{"formula": "CH4N2Se", "sg": "#129", "case": "at 2 gigapascals", "xc": "PBEsol+D3(BJ)", "electron effective mass [m_e]": 0.77}
{"formula": "PbCu2O2", "sg": "#141", "xc": "r2SCAN", "electron effective mass [m_e]": 0.36}
{"formula": "ScGa3Al3Sb7", "sg": "#160", "xc": "PBEsol", "electron effective mass [m_e]": 0.08}
{"formula": "BaCrO4", "sg": "#88", "xc": "LAK", "electron effective mass [m_e]": 3.66}
{"formula": "Hf2Zr2S5Se3", "sg": "#6", "xc": "LDA", "electron effective mass [m_e]": 0.42}
{"formula": "C5H4O3", "sg": "P21/c", "case": "at 4 GPa", "xc": "r2SCAN+D3(BJ)", "electron effective mass [m_e]": 2.32}
{"formula": "Mg2PbHg2Te5", "sg": "R3m", "xc": "r2SCAN", "electron effective mass [m_e]": 0.07}
{"formula": "Cu3TaS3Te", "sg": "R3m", "xc": "HSE06", "electron effective mass [m_e]": 1.10}
{"formula": "Li3VSSe3", "sg": "#160", "xc": "r2SCAN", "electron effective mass [m_e]": 2.19}
{"formula": "NaLiGeTeO6", "sg": "R3", "xc": "PBEsol", "electron effective mass [m_e]": 0.48}
{"formula": "Cu4In2Al2S6TeSe", "sg": "#1", "case": "at 2 gigapascals", "xc": "PBEsol", "electron effective mass [m_e]": 0.13}
{"formula": "AcInOSe2", "sg": "#129", "case": "in the AcInOS2 lattice", "xc": "HSE06", "electron effective mass [m_e]": 1.03}
{"formula": "BePb3S4", "sg": "#121", "xc": "vdW-DF2", "electron effective mass [m_e]": 1.01}
{"formula": "CO2", "sg": "#60", "xc": "PBEsol+D3(BJ)", "electron effective mass [m_e]": 0.75}
{"formula": "LiVRhTl", "sg": "F-43m", "case": "on the lattice of LiTaRhTl", "xc": "sX-LDA", "electron effective mass [m_e]": 3.14}
{"formula": "Cs2AuH5", "sg": "#107", "case": "biaxially strained by -3% in the (001) plane, cell otherwise fixed", "xc": "PBEsol+D4", "electron effective mass [m_e]": 0.64}